| formula | system | theory | remark | mean ionization potential (IP) of the top and bottom surfaces [eV] | average electron affinity (EA) of the top and bottom surfaces [eV] | calculated band gap E$_{g}$ (counting any surface states) [eV] |
|---|---|---|---|---|---|---|
| a free-standing (001) film of 5 cation layers cut from anatase (I41/amd) TiO2 | bare | r²SCAN+rVV10 | not checked against measurements; the k-mesh can miss a band edge | 6.77 | 4.54 | 2.22 |